According to PET-OMat-S (machine-learned potential), NiCuAl₂ [Fm3̄m, cubic] (remark: without LO-TO splitting) has a maximum zone-center phonon frequency (no LO-TO splitting) of 303 1/cm.
According to HISS, MnSn [P6/mmm, hexagonal] (remark: doubtful; without LO-TO splitting) has a maximum zone-center phonon frequency (no LO-TO splitting) of 239 1/cm.
At the SevenNet-l3i5 (machine-learned potential) level, LiBaBi [P4/nmm] (remark: without LO-TO splitting) shows a maximum zone-center phonon frequency (no LO-TO splitting) of 292 1/cm.
At the SevenNet-l3i5 (machine-learned potential) level, Cd₃Zn₂SSe₄ [R3m, rhombohedral] (remark: without LO-TO splitting) shows a maximum zone-center phonon frequency (no LO-TO splitting) of 264 1/cm.